According to BEEF-vdW on rescaled rev-vdW-DF2 geometries, a single substitutional Zn impurity in the surface plane of Ru(10-10) (remark: the same calculation in rev-vdW-DF2 missed its lab check on pure metals) has a substitution energy E<sub>sub</sub> (Zn on the Ru site, elemental solid reference states) of -0.99 eV and a segregation energy relative to the equivalent site 4.6 Å below the surface (negative if this site is favored) of -1.43 eV.
At the BEEF-vdW on rescaled rev-vdW-DF2 geometries level, Cl in place of one Si atom 4.4 Å below the Si-terminated tetragonal MoSi2(112) surface (remark: the same calculation in rev-vdW-DF2 missed its lab check on pure metals) shows a formation energy of substitutional Cl on the Si site relative to HCl(g) − 1/2 H<sub>2</sub>(g) and Si(s) of 4.03 eV.
At the RPBE on rescaled rev-vdW-DF2 geometries level, Ir in place of one Mo atom in the top plane of the Mo(110) surface (remark: the same calculation in rev-vdW-DF2 missed its lab check on pure metals) shows a substitution energy E<sub>sub</sub> (Ir on the Mo site, elemental solid reference states) of -0.57 eV and a segregation energy relative to the equivalent site 4.4 Å below the surface (negative if this site is favored) of -0.89 eV.
At the RPBE on rescaled rev-vdW-DF2 geometries level, a single As_Si defect 4.5 Å beneath the Si-terminated CoSi<sub>2</sub>(111) surface (remark: the same calculation in rev-vdW-DF2 missed its lab check on pure metals; the thin clean slab is slightly more stable with its upper planes slid) shows a substitutional incorporation energy (As source: gaseous AsH<sub>3</sub> minus 3/2 H<sub>2</sub>, Si sink: crystalline Si) of 0.45 eV and a segregation energy relative to the equivalent site 6.1 Å below the surface (negative if this site is favored) of 0.01 eV.
According to r2SCAN+rVV10 on rescaled rev-vdW-DF2 geometries, substitutional W at a lattice site 4.5 Å below the stepped Rh(211) surface (remark: the same calculation in rev-vdW-DF2 missed its lab check on pure metals; the slab may have a lower magnetic state) has a substitution energy E<sub>sub</sub> (W on the Rh site, elemental solid reference states) of -0.87 eV.
At the BEEF-vdW on rescaled rev-vdW-DF2 geometries level, Ni/Si-terminated NiSi(111) with one Ni atom 4.0 Å below the surface replaced by C (lattice constants ordered b < a < c, carbon displaced from the site upon relaxation) (remark: the same calculation in rev-vdW-DF2 missed its lab check on pure metals) shows an energy of substituting carbon from gaseous CH<sub>4</sub> less 2 H<sub>2</sub> for nickel, with the removed atom going to ferromagnetic solid nickel of 4.15 eV.
At the BEEF-vdW on rescaled rev-vdW-DF2 geometries level, a single C_Si defect 0.4 Å beneath the Si-terminated NbSi<sub>2</sub>(10-12) surface (C moves off-site on relaxation) (remark: the same calculation in rev-vdW-DF2 missed its lab check on pure metals) shows a formation energy of substitutional C at the Si site with respect to CH<sub>4</sub>(g) − 2 H<sub>2</sub>(g) and Si(s) of 2.96 eV and a segregation energy relative to the equivalent site 4.1 Å below the surface (negative if this site is favored) of -1.41 eV.
According to BEEF-vdW on rescaled rev-vdW-DF2 geometries, substitutional Ge at a lattice site 0.7 Å below the stepped Ir(211) surface (remark: the same calculation in rev-vdW-DF2 missed its lab check on pure metals) has a substitution energy E<sub>sub</sub> (Ge on the Ir site, elemental solid reference states) of -0.97 eV and a segregation energy relative to the equivalent site 4.6 Å below the surface (negative if this site is favored) of -1.53 eV.
At the r2SCAN+rVV10 on rescaled rev-vdW-DF2 geometries level, C in place of one Ti atom in the top plane of the Si/Ti-terminated C54-TiSi2(131) surface (lattice constants ordered a < b < c, carbon displaced from the site upon relaxation) (remark: the same calculation in rev-vdW-DF2 missed its lab check on pure metals; metastable, as the impurity lies lower away from the site) shows a formation energy of substitutional C at the Ti site with respect to CH<sub>4</sub>(g) − 2 H<sub>2</sub>(g) and Ti(s) of 4.42 eV and a segregation energy relative to the equivalent site 4.6 Å below the surface (negative if this site is favored) of -2.23 eV.
At the r²SCAN level, Rh on Ti's site in amorphous TiB2 (mean over sites) (remark: not checked against measurements; a learned potential made the glass) shows a substitution energy relative to bulk Rh and bulk Ti of 1.21 eV.
According to BEEF-vdW on rescaled rev-vdW-DF2 geometries, a single substitutional C impurity in the surface plane of W(110) (C moves off-site on relaxation) (remark: the same calculation in rev-vdW-DF2 missed its lab check on pure metals) has a formation energy of substitutional C at the W site with respect to CH<sub>4</sub>(g) − 2 H<sub>2</sub>(g) and W(s) of 2.56 eV and a segregation energy relative to the equivalent site 4.4 Å below the surface (negative if this site is favored) of -1.84 eV.
At the rev-vdW-DF2 level, a single Ta dopant replacing a host atom 1.8 Å under the Cu(100) surface (remark: this method missed its lab check on pure metals) shows a substitution energy E<sub>sub</sub> (Ta on the Cu site, elemental solid reference states) of 1.01 eV and a segregation energy relative to the equivalent site 5.4 Å below the surface (negative if this site is favored) of -0.07 eV.
According to PBEsol on r2SCAN geometries, Ta-site Sn in amorphous TaN (sample mean, one value per site) (remark: not checked against measurements; a learned potential made the glass) has a substitution energy relative to bulk Sn and bulk Ta of 3.53 eV.
According to BEEF-vdW on rescaled rev-vdW-DF2 geometries, a single Nb_Al defect 2.8 Å beneath the Al-terminated RuAl(100) surface (remark: the same calculation in rev-vdW-DF2 missed its lab check on pure metals) has a substitution energy E<sub>sub</sub> (Nb on the Al site, elemental solid reference states) of 0.07 eV and a segregation energy relative to the equivalent site 5.8 Å below the surface (negative if this site is favored) of 0.21 eV.
At the rev-vdW-DF2 level, Ni_Si in WSi<sub>2</sub>(112) (tetragonal phase, Si termination, depth 2.5 Å) (remark: this method missed its lab check on pure metals; metastable, as a structure with a displaced host atom lies lower) shows a ΔE<sub>subst</sub> with ferromagnetic Ni(s) as source and Si(s) as sink of 0.92 eV and a segregation energy relative to the equivalent site 4.4 Å below the surface (negative if this site is favored) of -0.49 eV.
According to BEEF-vdW on rescaled rev-vdW-DF2 geometries, Zn in place of one Si atom 2.7 Å below the Si-terminated IrSi(011) surface (axes b < a < c) (remark: the same calculation in rev-vdW-DF2 missed its lab check on pure metals) has a substitution energy E<sub>sub</sub> (Zn on the Si site, elemental solid reference states) of 1.60 eV and a segregation energy relative to the equivalent site 4.5 Å below the surface (negative if this site is favored) of -0.08 eV.
According to BEEF-vdW on rescaled rev-vdW-DF2 geometries, a single substitutional Ge impurity in the surface plane of Pd(111) (remark: the same calculation in rev-vdW-DF2 missed its lab check on pure metals) has a substitution energy E<sub>sub</sub> (Ge on the Pd site, elemental solid reference states) of -1.95 eV and a segregation energy relative to the equivalent site 4.5 Å below the surface (negative if this site is favored) of -0.31 eV.
At the RPBE on rescaled rev-vdW-DF2 geometries level, a single Si_Al defect 4.0 Å beneath the Al-terminated Al<sub>3</sub>Ta(110) surface (remark: the same calculation in rev-vdW-DF2 missed its lab check on pure metals) shows a substitution energy E<sub>sub</sub> (Si on the Al site, elemental solid reference states) of 0.14 eV.
At the r2SCAN+rVV10 on rescaled rev-vdW-DF2 geometries level, one antimony atom incorporated on the nickel sublattice of NiSi<sub>2</sub> at 0.7 Å below the silicon-terminated (111) face (Sb moves off-site on relaxation) (remark: the same calculation in rev-vdW-DF2 missed its lab check on pure metals) shows a formation energy of substitutional Sb on the Ni site relative to SbH<sub>3</sub>(g) − 3/2 H<sub>2</sub>(g) and ferromagnetic Ni(s) of -0.10 eV.
At the RPBE on rescaled rev-vdW-DF2 geometries level, Ru in place of one Al atom in the top plane of the Al/Sc-terminated Al3Sc(111) surface (Ru relaxes off the site) (remark: the same calculation in rev-vdW-DF2 missed its lab check on pure metals) shows a substitution energy E<sub>sub</sub> (Ru on the Al site, elemental solid reference states) of 0.13 eV and a segregation energy relative to the equivalent site 4.9 Å below the surface (negative if this site is favored) of 0.31 eV.
According to r2SCAN+rVV10 on rescaled rev-vdW-DF2 geometries, substitutional B on one Al site 4.7 Å below the Al-terminated θ-CuAl<sub>2</sub>(001) surface (B moves off-site on relaxation) (remark: the same calculation in rev-vdW-DF2 missed its lab check on pure metals; run without spin, though it may be magnetic) has a substitutional incorporation energy (B source: gaseous BH<sub>3</sub> minus 3/2 H<sub>2</sub>, Al sink: crystalline Al) of 0.91 eV.
At the rev-vdW-DF2 level, P in place of one N atom 4.8 Å below the N-terminated ε-TaN(10-11) surface (remark: this method missed its lab check on pure metals) shows a substitution energy (P taken from gaseous PH3 minus 3/2 H2, N returned to gaseous NH3 minus 3/2 H2) of 3.13 eV.
According to r2SCAN+rVV10 on rescaled rev-vdW-DF2 geometries, Al replacing one Rh atom at a depth of 0.8 Å in Si-terminated RhSi(011) (MnP structure) (b < a < c setting) (remark: the same calculation in rev-vdW-DF2 missed its lab check on pure metals) has a substitution energy E<sub>sub</sub> (Al on the Rh site, elemental solid reference states) of 1.17 eV and a segregation energy relative to the equivalent site 3.3 Å below the surface (negative if this site is favored) of -0.38 eV.
According to BEEF-vdW on rescaled rev-vdW-DF2 geometries, Al/Ir-terminated IrAl(110) with one Al atom 2.2 Å below the surface replaced by Rh (remark: the same calculation in rev-vdW-DF2 missed its lab check on pure metals) has a substitution energy E<sub>sub</sub> (Rh on the Al site, elemental solid reference states) of 2.98 eV and a segregation energy relative to the equivalent site 4.4 Å below the surface (negative if this site is favored) of -0.33 eV.